## hexagonal tantalum(III) nitride in P$\bar{6}$m2, Ir impurity, rich limits set by the pure elements or spontaneous vacancies, ignoring other compounds
PBEsol on r2SCAN geometries results
remark: the same calculation in r2SCAN missed its lab check
equilibrium activation energy of diffusion by N vacancies, from its most stable site (Ta-rich): 7.77 eV
equilibrium activation energy of diffusion by N vacancies, from its most stable site (N-rich): 15.77 eV